First-principles data

1. Cu2MgSnS4 (Pmn21): r2SCAN meta-GGA bulk modulus 71 GPa
2. BaPtIn3 (I4mm): r2SCAN meta-GGA bulk modulus 59 GPa
3. F6Na2Ti (No. 150): r2SCAN+rVV10 bulk modulus 38 GPa
4. trigonal F6GeRb2: r2SCAN+rVV10 bulk modulus 36 GPa
5. F6HfRb2 (No. 164): r2SCAN+rVV10 bulk modulus 33 GPa
6. H2Ta (No. 225): r2SCAN meta-GGA bulk modulus 209 GPa
7. Cs2I6KLu (No. 225): r2SCAN+rVV10 bulk modulus 14 GPa